HSEsol run on HfGeSn4N8 (space group Pm) finished: calculated electronic band gap = 1.68 eV
r2SCAN+rVV10 run on lithium chromium oxide LiCr3O8 (space group Pnnm, #58), Be_Li center, substitution level 1/4 (remark: not the ground state) finished: net spin magnetisation per cell = 13 μB, highest spin moment of any atom = 2.290 μB
DFT (LDA) run on RhCo intermetallic (space group Pmmn, #59), (100) surface plane, film 7.8 angstroms in thickness finished: average nearest-neighbor distance = 2.422 angstrom, slab thickness d between the centres of the outermost atoms = 6.404 angstrom, minimum nearest-neighbour distance = 2.365 angstrom
DFT-PBEsol run on Mg2SnSiN4 (space group I-4), neutral Mg vacancy (site 2 of 2), 32-atom cell, from the pure elements finished: energy of formation = 5.71 eV